Calculations on orthorhombic PtZr23N12 in Pmm2 with r²SCAN yield a calculated Eg of 0.00 eV.
Calculations on the (110) surface of Fe8Ni in I4/mmm (slab: large) with r²SCAN yield a r²SCAN adsorption energy of O of -1.125 eV.
Calculations on the (10-2) face of monoclinic V6SiC3 in P2_1/m with r²SCAN yield a work function Φ of 4.47 eV.
With r²SCAN, we obtain for orthorhombic Cu2ZnIn2S5 in C222_1 a magnetization M of 0.00 Bohr magnetons per atom.